Compound, Symmetry, System, Functional, Remark, Result
AlN(10-10) with all Al on-top sites singly occupied by NH2 and all N on-top sites by H, -, "band of the rock of CH3 bonded to N (mixed with the antisymmetric N-C stretch of CH3 bonded to N; the 3rd highest in wavenumber of 3 such; 6 modes per cell) at the reacting site after the step N-H* + Hf(NMe2)4 → N-Hf(NMe2)3* + HNMe2, 0.9 nm² supercell", PBEsol, not checked against measurements; the product may have lower forms, IR intensity per cell from the dynamic dipole normal to the surface 0.6 km/mol
(0001) face of β-Si3N4 bearing 6.0 NH2 and 6.0 NH per 100 Å², -, "reaction N-SiH2(NEt2)* + NH2 → N-SiH2(NEtCHMe)* + NH3 (hydrogen abstraction by a radical; following N-H* + SiH2(NEt2)2 → N-SiH2(NEt2)* + HNEt2; the grafted Si is bonded to one NH of the surface), 1.50 nm² surface cell", RPBE//r2SCAN+rVV10, not checked against measurements, "energy of the separated products relative to the separated reactants -0.90 eV; energy of the adsorbed products relative to the separated reactants, prior to desorption -0.92 eV; ΔE_des (gaseous product) 0.03 eV"
amorphous In-Ga-Zn oxide (In:Ga:Zn = 2:1:3), -, "Ga atom (bonded to 4 O; 3.63 Å from the defect) at an O vacancy (charge 0; the missing O was bonded to 2 In and 1 Zn; nearest metals In at 1.7 Å, In at 2.2 Å, Zn at 2.4 Å, In at 3.0 Å and In at 3.1 Å)", r2SCAN, not checked against measurements; a learned potential made the glass; with the core hole its sign may differ, initial-state Ga 1s core-level binding energy shift relative to the Ga average in the defect-free film 0.21 eV; change in the atom's initial-state Ga 1s binding energy on introducing the defect -0.08 eV
Ru at the coincidence boundary between Ir (111) and Ti (0001), -, "one impurity atom per 1.02 nm², near-coincidence match of 16:13 surface cells, in-plane rotation 13.9°, misfit accommodated by straining the titanium 2.7% and 2.7%", RPBE, "the same calculation in r2SCAN missed its lab check; an idealized interface, with no sites tried inside the Ti; the interface's composition is only metastable; a lower structure may exist; the conductor would break within itself first", "Rice-Wang change in work of separation per solute atom, solute on the Ti fracture surface (negative if embrittling) -0.24 eV"
amorphous Ga-Zn-O with Ga:Zn = 1:5, -, "Zn atom (bonded to 4 O; 2.43 Å from the defect) at an O vacancy (charge 0; the missing O was bonded to 4 Zn; nearest metals Zn at 1.5 Å, Zn at 1.5 Å, Zn at 1.9 Å, Zn at 2.4 Å and Zn at 3.4 Å)", HSE06 on r2SCAN geometries, such values missed their lab check; a learned potential made the glass, C_Q(⁶⁷Zn) 33.5 MHz
Si, -, "tellurium–zinc defect pair (Te_Si–Zn_Si), charge +1, spin 1/2, about Cs symmetry, nucleus: Si with 4 Si at 2.36 to 2.37 Å, 3.8 Å from the atom with the most spin, mean of 2 alike", HSE06, probably depends on the cell's size; the isotropic part lacks core polarization, ²⁹Si A-tensor principal component of least magnitude -2.81 MHz; middle principal silicon-29 HFC value by magnitude -3.32 MHz; ²⁹Si A-tensor eigenvalue of greatest magnitude -16.1 MHz
"hydroxylated α-Al2O3(0001), with 15.3 bridging OH per nm²", -, "band of the O-H stretch of hydrogen-bonded OH bonded to two Al (one mode per cell) at the reacting site after the step O-H* + RuCp2 → O-Ru(C5H5)* + CpH, 1.4 nm² cell", r2SCAN+rVV10, such values missed their lab check in r2SCAN+rVV10; the product may have lower forms, harmonic vibrational wavenumber ν̃ 3751 cm⁻¹; harmonic wavenumber with deuterium substituted for hydrogen 2729 cm⁻¹
gaseous S2F10, -, name: disulfur decafluoride, binary-encounter-Bethe (BEB) theory on G0W0 levels//ωB97X-D3(BJ), not checked against measurements, 15 eV total electron ionisation (EI) cross-section 0.0541 Å²; 20 eV total electron ionisation (EI) cross-section 1.41 Å²; 30 eV total electron ionisation (EI) cross-section 6.13 Å²; 50 eV total electron ionisation (EI) cross-section 12.0 Å²; 70 eV total electron ionisation (EI) cross-section 14.7 Å²; 100 eV total electron ionisation (EI) cross-section 16.1 Å²
Ti, P63/mmc, S migration by the interstitial mechanism, PBEsol on rescaled r2SCAN geometries, not checked against measurements, activation energy for migration in the (001) plane neglecting zero-point energy 0.98 eV; activation energy for migration in the (001) plane including r2SCAN zero-point energy 0.95 eV
the reaction Hf(N(CH3)2)3Cp(g) + 1/2 Si2Cl6(g) → HfSi(s) + 4 C2H4(g) + 3 HCN(g) + 1/2 H2(g) + 3 HCl(g), -, -, optB88-vdW//rev-vdW-DF2, "this method missed its lab check, putting depositions too far uphill", reaction energy from total electronic energies 10.60 eV; Gibbs free energy change at 200 °C for gaseous reactants and products each at 1 bar 3.22 eV; Gibbs free energy change at 300 °C for gaseous reactants and products each at 1 bar 1.88 eV; Gibbs free energy change at 400 °C for gaseous reactants and products each at 1 bar 0.54 eV
ordered Hf0.5Zr0.5O2, "Pc, No. 7", "lanthanum–strontium defect pair (La_Zr–Sr_Hf), ordered alloy, ground-state structure in each charge state", HSE06, the supercell may bias an open shell's anisotropy; not checked against measurements, "lowest eigenvalue of the elastic dipole tensor in charge state 0 (positive for lattice expansion) 27.0 eV; middle principal value of the elastic dipole tensor Pij at q = 0 (positive = expands the crystal) 41.6 eV; highest principal component of the elastic dipole tensor, P_max (charge state 0, positive for expansion of the host) 48.3 eV"
"SiMe3Cl adsorbed on Ge(100)-(2×1), with one SH and one H on each dimer, and every SH on the same side of the row", -, "coverage 0.78 × 10¹⁴ cm⁻², molecular state", HSE06-D3//r2SCAN+rVV10, not checked against measurements, "energy of adsorption, negative when adsorption is favorable -0.48 eV"
Al(N(CH3)2)3 adsorbed on Al-terminated RuAl(100) precovered with 5.0 Cl per nm², -, 1.61 nm² surface supercell, rev-vdW-DF2, -, q_ads (Bader) -0.11 e; work-function difference between the surface with and without the adsorbate -0.72 eV; highest-frequency harmonic mode of the adsorbate 3046 cm⁻¹
"monoclinic-phase HfO2 (-111), bare prior to replacing O with 2 Cl (3.1 per square nanometre)", -, "recoil ejection of Hf from the surface, Hf given 21.91 eV along the outward surface normal, 4 Hf-O and 2 Hf-Cl bonds to the rest of the surface, Δz = 2.33 Å below the highest atom, 1.31 nm² cell, 0 K, single run", r2SCAN molecular dynamics, "may be off, as the trajectory didn't conserve energy well", potential energy change ΔV at 10.52 fs along the trajectory 1.92 eV; potential energy change ΔV at 22.73 fs along the trajectory 4.86 eV; potential energy change ΔV at 36.5 fs along the trajectory 6.67 eV; potential energy change ΔV at 49.27 fs along the trajectory 8.10 eV; potential energy change ΔV at 67.8 fs along the trajectory 10.11 eV; potential energy change ΔV at 89.2 fs along the trajectory 13.42 eV
"freestanding (010)-oriented ZrO2 thin film 6 cation layers thick, cut from the ferroelectric orthorhombic Pca2_1 phase", -, "polar axis c, 2×1 cell, bare, doped with 2 N for O and 1 O vacancy per 54 Å² cell, dopants in the middle layers", one-shot HSE06 on r2SCAN+rVV10 orbitals and geometries, not checked against measurements; includes a rearrangement of a face, "E_sol (NH3 in, H2O out) 2.441 eV per N"
cubic Y2O3, -, "bismuth dopant on an yttrium site, 6-fold O-coordinated Y site, mean distance 2.28 Å, total magnetic moment 0 μB for q = -2 and 1 μB for q = -3, metastable configuration for q = -3", HISS, one charge is never the lowest (negative U); such values missed their lab check, "relaxation energy in charge state -2, from the equilibrium geometry of charge state -3 1.64 eV; dimensionless Huang–Rhys coupling constant S for the defect relaxing in charge state -2 from its charge -3 geometry 63; effective mode energy in charge state -2, one-dimensional -2/-3 configuration coordinate 23 meV; effective mode energy in charge state -3, one-dimensional -2/-3 configuration coordinate 20 meV"
Ru, "P6_3/mmc, No. 194", "periodically ordered alloy containing 1 Se_Ru per 16 Ru lattice sites, neutral Ru15Se cell of symmetry Pm", r2SCAN, -, average lattice constant a (per host unit cell) 2.708 angstrom; c_avg (host-cell basis) 4.308 angstrom
GaN, -, "calcium–cadmium defect pair (Ca_Ga–Cd_Ga), total spin moment of 1 μB in the -1 charge state and 0 μB in the -2 charge state, with a metastable structure in the -2 charge state", DD-r2SCAN, the pair isn't bound at some charges; such values missed their lab check, "vertical photoluminescence energy for electron capture at charge -1 1.46 eV; vertical optical ionization energy, electron to the conduction band, initial charge state -2 2.60 eV; vertical emission energy for radiative hole capture at charge state -2 1.09 eV; vertical hole photoionization energy of the defect in charge state -1 2.23 eV"
solid Cr(C8H10O2)(CO)3 (C8H10O2 has SMILES COc1cccc(OC)c1), -, "molecular crystal, orthorhombic, sp. gr. Pnma, 8 f.u. per unit cell", r2SCAN+rVV10//rev-vdW-DF2, "the same calculation in rev-vdW-DF2 missed its lab check on differences between like compounds; the volume may be wrong, to judge by measurements", sublimation energy at 0 K without ZPE 134.0 kJ/mol; enthalpy of sublimation at 298 K 128.1 kJ/mol
cubic InP, "F-43m, No. 216", "substitutional Ga on the P site at the P-core 30° Shockley partial, Burgers vector 1/6⟨112⟩, line along ⟨110⟩, glide plane (111), core structure: glide set, with its core atoms paired along the line, one defect per 16.7 Å of line", r2SCAN, this method missed its lab check in Si, "dislocation binding energy of the defect with charge 0, positive if attractive 1.30 eV; dislocation binding energy of the defect with charge -1, positive if attractive 1.25 eV; dislocation binding energy of the defect with charge -2, positive if attractive 1.20 eV"
alpha-quartz SiO2, P3221, "As on Si's site next to Hf on Si's site, in its lowest form at each charge", r2SCAN, not checked against measurements, "Ω_rel for q = +1 with EF at the valence-band maximum 16.9 Å³; relaxation volume for q = +1, EF at the CBM 31.8 Å³; formation energy shift per percent of tensile biaxial (001) strain, q = +1, at EF = EV -60 meV/%; strain derivative of the defect formation energy for uniaxial stress along [100] (tensile strain positive), charge state +1, EF at the VBM, minimum over defect orientations -63 meV/%; formation energy change per unit tensile strain under [100] uniaxial stress, highest value over orientations, q = +1, EF at the valence band maximum 42 meV/%"
cubic W, "Pm-3n, No. 223", sulfur interstitial migration, PBEsol + harmonic transition-state theory on rescaled r2SCAN geometries and vibrations, "not checked against measurements; most of the impurity would be trapped at vacancies, so a measured diffusivity would be lower", "base-10 logarithm of the diffusivity D (m²/s) at 100 °C -17.6; base-10 logarithm of the diffusivity D (m²/s) at 400 °C -12.4; base-10 logarithm of the diffusivity D (m²/s) at 800 °C -10.0; effective activation energy of diffusivity, −kB d(ln D)/d(1/T), at 400 °C 0.86 eV; common logarithm of the diffusion frequency factor D₀ in m²/s at 400 °C -6.0"
reaction Al(CH3CH(CH2)CH3)2(CH3O)* → Al(CH3CH(CH2)CH3)(CH3O)* + CH3CH(CH2)CH3* on Al-terminated D023-ZrAl3(110), -, -, r2SCAN+rVV10//rev-vdW-DF2, "the same calculation in rev-vdW-DF2 missed its lab check; no saddle, as the path falls straight to the products; the top lies below the separated reactants or products", "barrier along the proposed path, relative to the adsorbed reactant -0.01 eV; energy of the highest point on the proposed path relative to the gas-phase reactant -2.43 eV"
tetragonal (P42/nmc) Hf0.5Zr0.5O2 with Y on 6.25% of the cation sites and Cl on 3.12% of the anion sites, -, "stress-free, one quasi-random Hf15Zr15Y2O62Cl2 cell", PBEsol, "the same calculation in r2SCAN+rVV10 missed its lab check; the tetragonal cell is distorted, and is tetragonal only on average", mean static dielectric constant at fixed strain 51.4; lowest eigenvalue of the clamped static dielectric tensor 21.1; middle principal static relative permittivity at fixed strain 56.4; largest eigenvalue of the static dielectric tensor at fixed strain 76.6
"hydrogenated amorphous silicon carbonitride (a-SiCN:H, 21 at.% H, Si46N32C26H28 cell)", -, "reaction Si-H + HBr → Si-Br + H2 of one molecule with one Si-H bond, one 1.49 Å bond chosen for a low-energy saddle point, first coordination shell 1 H + 3 C around the attacked Si and 1 Si around the leaving H", r2SCAN+rVV10, "barely checked against measurements; the glass is a bond-switching model; this glass's gap and easiest reactions may be those of defects; probably about 0.2 eV too low, to judge by coupled cluster on molecules", ETS (vs. free gas + empty glass) 0.56 eV; energy barrier relative to the most stable pre-reaction complex at the bond 0.73 eV
the gas-phase dissociative ionization e⁻ + Ti(NH2)2(NMe2)2 → Ti(NH2)2(NMe2) + NMe2⁺ (rearranged) + 2 e⁻, -, -, B2GP-PLYP-D3(BJ)//ωB97X-D3(BJ), not checked against measurements, 0 K thermochemical threshold energy 9.17 eV
amorphous indium gallium zinc oxide (In:Ga:Zn = 2:1:2 in atomic ratio) with interstitial oxygen, -, "at a site where it rests at charge 0 as a peroxide ion, with O bonded to Zn at 1.99 Å, Zn at 2.05 Å, and O bonded to Ga at 2.10 Å, In at 2.24 Å, Zn at 2.25 Å", HSE06 (relaxed in HSE06), "a learned potential made the glass; not checked against measurements, and a related check on crystals missed; the RPA puts such levels lower in energy; one site in one model", transition level ε(−2/0) measured down from the CBM 0.88 eV
"In-Ga-Zn oxide (amorphous, 5:1:6 metal atomic ratio)", -, "O atom (bonded to 2 In and 2 Zn; 2.41 Å from the defect) at interstitial H (charge -1; as H on metal; nearest metals Zn at 1.6 Å, Zn at 1.9 Å, In at 2.0 Å, Zn at 2.2 Å and In at 3.4 Å)", r2SCAN, such values missed their lab check; a learned potential made the glass; usually not the lowest form at this charge, ¹⁷O quadrupole coupling C_Q (eQV_zz/h) 2.48 MHz; η (EFG) 0.50
tetragonal ordered AlSb0.5As0.5, "P-4m2, No. 115", "oxygen dopant on an antimony site, ordered phase of the alloy", r2SCAN+rVV10, -, "dNN(O–Al) at q = -1 1.73 angstrom; distance of the O atom from the lattice site, charge -1 1.22 angstrom"
the reaction Ir(EtCp)(cod)* → Ir(cyclo[CH2CH2CHCHCH2CHCHCH])(EtCp)* + H* on Ir(100), -, "cod: 1,5-cyclooctadiene", optB88-vdW//rev-vdW-DF2, "this method puts whole depositions too far uphill; an adsorbate's ring lies on the surface, and has nearly left its metal", reaction energy with each species adsorbed separately -2.88 eV
cubic AlMo3, "Pm-3n, No. 223", silver dopant on an aluminum site, PBEsol on r2SCAN geometries, not checked against measurements, solution energy of Ag relative to bulk Ag and bulk Al 2.32 eV
an O vacancy with added NH near the interface of orthorhombic Hf0.5Zr0.5O2(100) on amorphous Al2O3, -, 0.0 Å into the amorphous Al2O3 from interface 1, HSE06, one site in one model; the passivant doesn't stay bonded at the defect; not checked against measurements, Eb (positive if bound) relative to an isolated NH radical at fixed charge +1 3.91 eV